PBEsol gives the (11-20) face of HfTaN<sub>2</sub> (space group P-6m2) (4.5 Å thick film) a surface formation energy of 2.72 J m-2. BLYP gives the (110) face of HfPtS<sub>2</sub>Se<sub>2</sub> (space group Imm2) (10.6 Å thick film) (remark: doubtful: it includes the strain energy of another functional's geometry) a surface formation energy of 0.28 J m-2. WC predicts that the (110) face of cubic NbC (12.6 Å thick film) (remark: doubtful: it includes the strain energy of another functional's geometry) has a surface formation energy of 3.37 J m-2. In experiments on NbC (Fm-3m), the mean surface energy is 2.35 J/m². LDA gives the (001) face of KNaTe (space group Pnma) (13.9 Å thick film) (remark: doubtful: it includes the strain energy of another functional's geometry) a surface formation energy of 0.35 J m-2. PBE predicts that the (010) surface of ZrTiSiGe (space group P21/m) (3.7 Å film) (remark: doubtful: it includes the strain energy of another functional's geometry) has a surface formation energy of 1.67 J m-2. MACE-MPA-0 (machine-learned potential) gives the (100) surface of In2GaAs2Sb (space group Imm2) (4.3 Å film) a surface formation energy of 0.38 J m-2. r²SCAN predicts that the (110) face of chalcopyrite AgInS<sub>2</sub> (space group I-42d) (8.4 Å thick film) (remark: doubtful: it includes the strain energy of another functional's geometry) has a surface formation energy of 0.44 J m-2. PET-MAD-S 1.6 (machine-learned potential) gives the (10-10) face of HfZr (space group R-3m) (6.4 Å thick film) a surface formation energy of 1.87 J m-2. PBE predicts that the (11-20) face of FePd (space group R-3m) (8.0 Å thick film) (remark: doubtful: it includes the strain energy of another functional's geometry) has a surface formation energy of 1.80 J m-2. LDA predicts that the (001) face of scheelite-type ZrSiO<sub>4</sub> (10.5 Å thick film) (remark: doubtful: it includes the strain energy of another functional's geometry) has a surface formation energy of 1.38 J m-2. PBE predicts that the (11-20) face of Al<sub>5</sub>P<sub>3</sub>As<sub>2</sub> (space group R3m) (7.9 Å thick film) has a surface formation energy of 0.78 J m-2. PET-OMat-S (machine-learned potential) gives the (10-10) face of Ba<sub>2</sub>SrPt<sub>3</sub>Sb<sub>3</sub> (space group R32) (6.8 Å thick film) a surface formation energy of 0.59 J m-2.